PBE gives a neutral In vacancy in Al3In (I4/mmm) (36-atom cell) a density of states within about 0.4 eV of the Fermi level of 0.461 states/eV per atom.
WC predicts that Zr3Pd4Si2 (P-62m) has a density of states within about 0.4 eV of the Fermi level of 0.578 states/eV per atom.